Calculated properties

formula & space group & system & functional & result \\
\hline
moschelite (mercurous iodide) & - & -0.75% uniaxial strain along [100] & MACE-MPA-0+D3(BJ) (machine-learned potential) & energy relative to the unstrained cell 0.036 meV/atom; uniaxial stress, positive in tension -0.041 GPa \\
rhombohedral potassium niobate & R3m & - & GW (G₀W₀@PBEsol) & calculated band gap 3.53 eV \\
BaAl2ZrO6 & P21/m & on the lattice of BaAl2TiO6 & DFT (PBEsol) & mean distance to the nearest neighbour 1.859 Å; mean distance from the Zr site to its 4 nearest neighbours 2.007 Å \\
ZrCoAs & F-43m & - & GW (G₀W₀@PBEsol) & calculated band gap 1.39 eV \\